Computed values

## P63/mmc InGaO3(10-12) on I-42d AgGaSe2(110), fit 2
r2SCAN+rVV10 with HSE06 band edges results
band offset VBM(InGaO3) − VBM(AgGaSe2): -2.54 eV
band offset CBM(InGaO3) − CBM(AgGaSe2): -0.627 eV

## hexagonal Hf(10-10) grown on trigonal La2O2S(01-11)
r2SCAN+rVV10 results
shortest interatomic distance across the interface: 2.08 angstrom
dipole-induced potential shift at the interface: 1.97 eV

## tetragonal InGaAs2(112) [zincblende (110)] grown on orthorhombic LaYO3(100)
r2SCAN+rVV10 results
separation work: 1.36 J/m2
shortest interatomic distance across the interface: 1.89 angstrom
dipole-induced potential shift at the interface: 1.29 eV

## 2D heterostructure PbO/WSe2
HSE06 with r2SCAN's spin-orbit shift results
calculated Eg(WSe2): 1.72 eV
calculated Eg(PbO): 3.56 eV